Computed values

formula & space group & functional & calculated gap between filled and empty levels [eV] \\
\hline
Sb$_{6}$S$_{2}$Te$_{7}$ & C2/m, No. 12 & GGA-PBEsol & 0.000 \\
Ba$_{3}$Ti$_{2}$S$_{7}$ & I4/mmm, No. 139 & WC & 0.000 \\